Simulation summary

Calculations on the iridium sulfide IrS2 [P-1, triclinic] with DFT (r2SCAN) yield an energy of formation of -0.41 eV/atom. As measured, IrS2 (Pnma) has a formation enthalpy of -138 kJ/mol. With DFT (r2SCAN), we obtain for the Nd-Ni-In compound Nd2Ni2In [Cmmm, orthorhombic] an energy of formation of -0.46 eV/atom.